Niobium substituting for hafnium in baddeleyite-type hafnium dioxide (charge 0, spin 1/2, about C1 symmetry, nucleus: Hf with 7 O at 2.03 to 2.26 Å, 3.28 Å from the atom with the most spin) was studied in hybrid DFT (HSE06) (remark: hardly checked against measurements for such a metal; the isotropic part lacks core polarization), where its isotropic ¹⁷⁷Hf hyperfine coupling a equals 7.40 MHz and its axial ¹⁷⁷Hf hyperfine coupling b (A∥ = a + 2b) equals 0.30 MHz.